With PBEsol, we obtain for Sn₃Cu₁₀Li₂Y₆Ge₉ (No. 1) (near pair) a density of states within about 0.4 eV of the Fermi level of 0.320 states/eV per atom and an interaction energy of the pair (negative for attraction) of -0.063 eV.
With BLYP, we obtain for a neutral La vacancy defect (VLa) (6-fold site) in La₈As₃P₃N (No. 166) (30-atom supercell) a density of states within about 0.4 eV of the Fermi level of 0.406 states/eV per atom.